Computed values

Calculations on a neutral vacancy on the tin sublattice (site 2 of 2) in HfSn2GeO8 [Cmm2] (24-site supercell, all Δμ = 0 relative to the elemental phases) with MACE-MPA-0 (machine-learned potential) (remark: doubtful) yield an energy of formation of 10.98 eV.

Calculations on the (100) surface plane of ScIn2N3 [Cmc2_1] (16.0 Å thin film) with HSE06 yield an E_vac − E_CBM of 3.90 eV.

Calculations on NiPO3 [C2/m] with rev-vdW-DF2 (remark: not the ground state) yield an a-axis length of 4.907 angstrom, a unit cell dimension b of 8.412 angstrom, a cell length c of 5.416 angstrom, a crystal density of 4.304 g/cm³, a mean nearest-neighbour distance of 1.674 angstrom and an angle β between the conventional lattice vectors a and c of 108.1 degrees.

With PBEsol, we obtain for the (110) surface plane of θ-alumina [C2/m] (8.6 Å thin film) (remark: doubtful: it includes the strain energy of another functional's geometry) a surface formation energy of 2.27 J m⁻². As measured, Al2O3 (phase not stated) has a mean surface energy of 0.9 J/m².

Calculations on a (110) film of TlI (about 15 Å thick, with K for the outermost Tl) with LDA yield an E_vac − E_CBM of 3.19 eV.

Calculations on a neutral vacancy on the scandium sublattice in ScGaN2 [P3m1] (calculated in a cell of 36 atoms) with PBEsol (remark: doubtful: the moment doesn't fit the electron count, so bands are partly filled on this k-mesh) yield a theoretical maximum bandgap in the neighbourhood of the Fermi energy of 1.394 eV and a theoretical HOMO-LUMO energy gap ΔEHL of 0.000 eV.

Calculations on the (11-20) surface of InGaNSb [P3m1] (3.9 Å film) with PBEsol yield an E_vac − E_CBM of 3.59 eV.

With PBE, we obtain for TiNbGe4 [F222] an a-axis length of 5.055 angstrom, a unit cell dimension b of 8.708 angstrom, a cell length c of 8.896 angstrom, a crystal density of 7.315 g/cm³, a mean nearest-neighbour distance of 2.651 angstrom and a mean Ti–neighbor distance (10 nearest neighbors) of 2.811 angstrom.